First-principles data

Within PET-OMAD-S (machine-learned potential), AuInS3 [No. 9] is found to have a volume of 23.4 Å3/atom.
Within DFT (PBEsol), Nb4AsP3 [No. 25] (+0.75% [010] uniaxial strain) (remark: doubtful) is found to have a density of states within about 0.2 eV of the Fermi energy of 0.133 states/eV per atom.
Within SevenNet-0 (machine-learned potential), BaSbBr [No. 69] is found to have a volume of 38.9 Å3/atom.
Within DFT (PBEsol), NiGe2 (nickel digermanide) [No. 64] (-1% (001) biaxial strain) is found to have a calculated bandgap of 0.00 eV.
InAlPBi [R3m] was studied in DFT (r2SCAN), where its calculated bandgap equals 0.00 eV.
Within PET-OMAD-S (machine-learned potential), a 2D form of SbInSe2Te (under an in-plane biaxial strain of +0.5%) (remark: without LO-TO splitting) is found to have a maximum zone-center phonon frequency (no LO-TO splitting) of 190 cm⁻¹.
IrCrBi2O6 [No. 99] was studied in DFT (PBEsol), where its density equals 10.28 g/cm^3, its avg. NN distance rNN equals 2.052 Å, its a-axis lattice constant equals 3.909 Å, its c-axis length equals 8.017 Å and its average nearest-neighbor distance at the 6-coordinate Ir site equals 2.011 Å.
Ge2SSe [No. 11] (-0.8% [100] uniaxial strain) was studied in GLLB-SC, where its hole effective mass mh* harmonically averaged over directions equals 0.500 m0.
ZnCdSSe [No. 25] (+2.25% (100) biaxial strain) was studied in Stillinger-Weber (force field) (remark: without LO-TO splitting), where its maximum zone-center phonon frequency (no LO-TO splitting) equals 423 cm⁻¹.
Within DFT (LDA), VMnNP [No. 9] (+1.6% (001) biaxial strain) is found to have an E_strained − E_unstrained of 3.947 meV/atom and a mean in-plane stress (negative in compression) of 3.742 GPa.
CrSbO4 [Cmcm] was studied in DFT (r2SCAN) (remark: not the ground state), where its largest local spin magnetic moment μ_spin equals 2.836 μB.
Within GFN1-xTB (tight binding), NbMo3S7Se [P3m1] (remark: doubtful: it relaxed to a cell whose proportions differ from the given one's by over 8%) is found to have a lowest optical-branch frequency at the BZ center (negative for an imaginary mode) of 11.45 cm⁻¹.
In experiments on CaLa2S4 (Th3P4 type, I-43d), the band gap is 2.7 eV (powder). Within WC, CaLa2S4 (calcium lanthanum sulfide) [No. 122] is found to have a calculated direct gap Eg,dir of 2.116 eV.
Within BLYP, Pd2PtIrSi4 [No. 6] is found to have a volume of 16.1 Å3/atom.
Within EAM (force field), Mo3WTa3 [No. 160] (-1.5% (0001) biaxial strain) is found to have a volume of 16.3 Å3/atom.
Within GFN1-xTB (tight binding), ZrGeSi4N8 [No. 6] is found to have a lowest optical-branch frequency at the BZ center (negative for an imaginary mode) of 74.93 cm⁻¹.